First-principles data

* CrPt$_{2}$Sn (space group Fm-3m, cubic): DFT-r2SCAN (remark: not the ground state; without LO-TO splitting) top optical phonon 196 cm⁻¹
* B2 W$_{0.5}$Mo$_{0.5}$ (space group Pm-3m, cubic), (001) biaxial strain, ε = +2%: SevenNet-0 (machine-learned potential) (remark: without LO-TO splitting) top optical phonon 97 cm⁻¹
* KLuTe$_{4}$ (space group P4/nbm, tetragonal): LDA+U (remark: without LO-TO splitting) top optical phonon 168 cm⁻¹
* Hg2Li2SrP2 (space group R-3m): MACE-MPA-0 (machine-learned potential) (remark: without LO-TO splitting) top optical phonon 330 cm⁻¹
* CdZn$_{3}$SiO$_{6}$ (space group R3m, rhombohedral): SevenNet-l3i5 (machine-learned potential) (remark: without LO-TO splitting) top optical phonon 649 cm⁻¹
* BaPtGe$_{2}$ (space group R-3m, rhombohedral): MACE-MPA-0 (machine-learned potential) (remark: without LO-TO splitting) top optical phonon 161 cm⁻¹
* Ba4Al6O12Se (space group I-43m): DFT-PBEsol (remark: without LO-TO splitting) top optical phonon 932 cm⁻¹
* TlSbSeTe (space group R3m, rhombohedral): PET-OMAD-S (machine-learned potential) (remark: without LO-TO splitting) top optical phonon 148 cm⁻¹
* TiIr$_{4}$Ge$_{3}$ (space group I4/mmm, tetragonal): DFT-HSE06 (remark: without LO-TO splitting) top optical phonon 270 cm⁻¹
* Fe$_{4}$C$_{2}$AsSe (space group P-6m2, hexagonal): MACE-MPA-0 (machine-learned potential) (remark: without LO-TO splitting) top optical phonon 370 cm⁻¹
* Ge (space group Ia-3, cubic): DFT (LDA) (remark: without LO-TO splitting) top optical phonon 257 cm⁻¹ [expt.: Ge (diamond, Fd-3m): highest zone-centre phonon 300.7 cm⁻¹ (single crystal, 298 K, Raman scattering)]
* hexagonal HfB$_{2}$, uniaxially strained by +2% along [0001]: CHGNet 0.3.0 (machine-learned potential) (remark: without LO-TO splitting) top optical phonon 701 cm⁻¹